Li<sub>2</sub>PdSb (lithium palladium antimonide) in P6<sub>3</sub>/mmc, no. 194 by r²SCAN → formation energy -0.60 eV atom⁻¹
YCuZnP<sub>2</sub> (yttrium copper zinc phosphide) in P3m1, no. 156 by r²SCAN (remark: without LO-TO splitting) → maximum zone-center phonon frequency (no LO-TO splitting) 340 cm⁻¹
ZrRuSb in F-43m by r²SCAN+rVV10, for the best-conducting or the mean polarisation → energy of the first plasmon for the polarisation of highest conductivity or averaged over polarisations 1.04 eV
Li<sub>2</sub>PdPtH<sub>2</sub> (lithium palladium platinum hydride) in P4/mmm, no. 123 by r²SCAN → magnetic moment 0.00 μ_B/atom
BaPoO3 in R3c by a calculation of effective masses (r²SCAN on HSE06's structure, without spin-orbit coupling) → averaged hole mass from the r2SCAN meta-GGA 1.18 m0, electron DOS mass 1.88 m0, lightest principal electron mass 0.65 m0, electron effective mass in the heaviest direction 0.84 m0, energy separation to the next conduction band at the CBM 0.07 eV, DOS effective mass m<sub>d</sub>* for holes 1.15 m0
Hg<sub>3</sub>(BO<sub>3</sub>)<sub>2</sub> (mercury(II) orthoborate) in R-3c, no. 167 by r²SCAN+rVV10 → electron DOS mass 1.38 m0, lightest principal electron mass 1.05 m0, electron effective mass in the heaviest direction 2.13 m0, energy separation to the next conduction band at the CBM 1.97 eV, DOS effective mass m<sub>d</sub>* for holes 13.95 m0, minimum eigenvalue of the hole effective-mass tensor 2.70 m0
Ca2SbO3(OH)3 in P31m by r²SCAN → density 3.47 g/cm^3, cohesive energy 4.53 eV atom⁻¹
intermetallic Li<sub>2</sub>LaSn in Fm-3m, no. 225 by GGA-PBE → volume per atom 21.8 Å3/atom
NaAgAl<sub>2</sub>Cl<sub>8</sub> (sodium silver aluminum chloride) in I-4, no. 82 by r²SCAN+rVV10 → magnetic moment 0.00 μ_B/atom
intermetallic PtCuBe<sub>4</sub> in F-43m, no. 216 by isotropic Eliashberg theory in PBEsol → superconducting critical temperature T<sub>c</sub> from the isotropic Eliashberg equations 0.0 K
VRuAs (vanadium ruthenium arsenide) in F-43m, no. 216 by r²SCAN → formation energy -0.46 eV atom⁻¹
LiTaB<sub>4</sub> (lithium tantalum boride) in P6/mmm, no. 191 by r²SCAN → lowest zone-centre optical mode frequency 249 cm⁻¹, maximum phonon frequency ω<sub>max</sub> at the Gamma point (no NAC) 895 cm⁻¹
KYGe<sub>4</sub> (potassium yttrium germanide) in R-3m, no. 166 by r²SCAN → density 4.56 g/cm^3, cohesive energy 3.84 eV atom⁻¹, electronic density of states at the Fermi level N(E<sub>F</sub>) 0.20 per eV per atom
Li2BaPt in Pmmn by r²SCAN → spectral width of the hyperbolic region 0.00 eV, chroma C* 21, lightness in CIE L*a*b* colour space 77, a* (+ red, − green) 8, b* (yellowness/blueness) 20, smallest principal plasma frequency ħω_p 2.06 eV
RbLiBe<sub>2</sub>F<sub>6</sub> (rubidium lithium beryllium fluoride) in P1, no. 1 by r²SCAN+rVV10 → lowest zone-centre optical mode frequency 84 cm⁻¹, ω<sub>max</sub>(Γ) with LO–TO splitting 1012 cm⁻¹
AuGeP in R3m, no. 160 by optB86b-vdW → magnetic moment 0.00 μ_B/atom
LiAgF<sub>4</sub> (lithium silver fluoride) in C2/m, no. 12 by HSE06, on the structure from r²SCAN, of the electrons alone, at long wavelengths → HSE06 birefringence 0.377, refractive index n (HSE06) 1.648
UZr<sub>3</sub>C<sub>4</sub> (uranium zirconium carbide) in I4/mmm, no. 139 by r²SCAN → formation energy -0.82 eV atom⁻¹
Na<sub>2</sub>AuSb (sodium gold antimonide) in R3m, no. 160 by r²SCAN+rVV10 → magnetic moment 0.00 μ_B/atom
AcSbTe in P4/nmm, no. 129 by r²SCAN+rVV10 → magnetic moment 0.00 μ_B/atom
PtBe2 in I4/mmm by r²SCAN → formation energy -0.33 eV atom⁻¹
Cs3ZnAlO4 in C2 by r²SCAN → formation energy -2.01 eV atom⁻¹
NiAlSi<sub>2</sub> (nickel aluminum silicide) in P3m1, no. 156 by r²SCAN+rVV10 → volume per atom 15.3 Å3/atom
NaLi<sub>3</sub>I<sub>4</sub> (sodium lithium iodide) in R-3m, no. 166 by a symmetry test for piezoelectricity → max. harvester FoM e<sub>31</sub>,f²/ε 0.0 GPa, hydrostatic piezoelectric coefficient d<sub>h</sub> 0.0 pC/N, maximum shear piezoelectric coefficient 0.0 pC/N, maximum thickness-shear mode (TSM) coupling k² 0.0 %